Calculated properties

According to r2SCAN+rVV10 with HSE06 band edges, an interstitial F atom (F$_\text{i}$) in 2H-tungsten(IV) sulfide (P6$_{3}$/mmc) (best-case growth conditions for incorporation, μ_F = -2.94 eV with the elemental standard state as zero) (remark: a lower state may be missing; not checked against measurements) has an E$_{f}$(q = +1, E$_{F}$ = E$_{VBM}$) of 2.72 eV, an E$_{f}$(q = -1, E$_{F}$ = E$_{VBM}$) of 2.69 eV and a ΔH$_{f}$ (E$_{F}$ = E$_{VBM}$ + E$_{g}$/2) of 1.90 eV.

According to r2SCAN+rVV10, the band of the Ga-H stretch of GaH bonded to three N (9 modes per cell) on GaN(0001), with H on three in four of the top Ga atoms (cell area 1.0 nm²) (remark: the slab has an unscreened polarization field) has a lowest harmonic frequency in the band of 1987 cm^-1 and a harmonic vibrational frequency of the band's highest mode of 2015 cm^-1.

At the r2SCAN+rVV10 level, Dy-doped wurtzite GaN with Dy on 25% of cation sites (zero stress, one Ga$_{36}$Dy$_{12}$N$_{48}$ special quasirandom structure (SQS)) (remark: not checked against measurements) shows a longitudinal acoustic velocity along c (open circuit) of 6.27 km s⁻¹.

According to rev-vdW-DF2, the reaction CuI* + H* → Cu* + HI* on Al-terminated θ-CuAl2(001) (remark: this method missed its lab check; a lower path, on which other bonds change too, may exist; only an estimate, as no saddle converged) has an energy barrier measured from the isolated adsorbed reactants of 1.81 eV.